DFT results

| Crystal | System | Method | Remark | ¹¹⁵In NMR quadrupolar coupling parameter C_Q [MHz] | Asymmetry η_Q of the quadrupole coupling tensor |
|---|---|---|---|---|---|
| a-InGaZnO4 model prepared by cooling at 270 K/ps | In atom (bonded to 5 O at 2.04 to 2.34 Å), defect-free, quenched sample 5 | r2SCAN | such values missed their lab check, which had only other elements; a learned potential made the glass; the sign means little, as η is near 1 | -291 | 0.90 |